Calculated properties

Task: estimate the r2SCAN+rVV10 result for a free-standing (111) film of 10 cation layers cut from polar orthorhombic (Pca21) HfO2 (polar axis c, with 4 H2O taken up on each face and 1 × (H⁺ taken off on the positive face and H⁺ added on the negative face) per 45 Å² cell) (remark: not checked against measurements).
Answer: effective coordination number in cation layer 7 (counted from the polarization's positive face) 6.8, effective coordination number in cation layer 8 (counted from the polarization's positive face) 6.8, effective coordination number in cation layer 9 (counted from the polarization's positive face) 6.8 and effective coordination number in cation layer 10 (counted from the polarization's positive face) 6.7

Q: What does r2SCAN+rVV10 give for an m-Hf0.5Zr0.5O2 (110) slab in vacuum (P21/c, 8 cation layers) (38 Å² surface cell with 1 × (3 O replaced with 2 N) on top and the same number on the bottom, alternating planes of Hf and Zr) (remark: not checked against measurements)?
A: The effective coordination number in cation layer 7 (counted from the face with the higher vacuum level) is 5.9 and the effective coordination number in cation layer 8 (counted from the face with the higher vacuum level) is 4.8.